{"compound": "tetragonal zirconium trialuminide (100) surface", "system": "t_film = 10.0 Å", "method": "DFT (PBEsol)", "remark": "doubtful: it includes the strain energy of another functional's geometry", "surface energy per unit area [J/m^2]": 1.87}
{"compound": "epsilon-iron monosilicide (001) surface", "space_group": "No. 198", "system": "t_film = 11.1 Å", "method": "r2SCAN meta-GGA", "remark": "doubtful", "surface energy per unit area [J/m^2]": 2.69}
{"compound": "CsCdBr3 (cesium cadmium bromide)", "space_group": "No. 194", "system": "(10-10)-oriented surface, t_film = 19.8 Å", "method": "r2SCAN meta-GGA", "surface energy per unit area [J/m^2]": 0.10}
{"compound": "rhombohedral sodium niobate (11-20) surface", "space_group": "No. 161", "system": "t_film = 8.2 Å", "method": "DFT (PBE)", "remark": "doubtful: it includes the strain energy of another functional's geometry", "surface energy per unit area [J/m^2]": 0.89}
{"compound": "beta-Si3N4", "space_group": "P63/m", "system": "(0001) surface, 4.4 Å film", "method": "PBEsol+D3", "remark": "doubtful: it includes the strain energy of another functional's geometry", "surface energy per unit area [J/m^2]": 3.35, "experiment": "Si3N4 (phase not stated): mean surface energy 1.8 J/m² (clean powder surface)"}
{"compound": "zinc-blende ZnSe", "space_group": "F-43m", "system": "(110) surface, 7.9 Å film", "method": "DFT-LDA", "surface energy per unit area [J/m^2]": 0.52, "experiment": "surface energy 0.6 J/m² ((110) face, fracture energy, fracture experiments)"}
{"compound": "SrBaO2 (11-20) surface", "space_group": "No. 166", "system": "t_film = 9.6 Å", "method": "PET-OMat-S+D3(BJ) (machine-learned potential)", "surface energy per unit area [J/m^2]": 1.19}
{"compound": "GaInPSb (11-20) surface", "space_group": "No. 160", "system": "t_film = 4.3 Å", "method": "PET-MAD-S 1.6 (machine-learned potential)", "surface energy per unit area [J/m^2]": 0.33}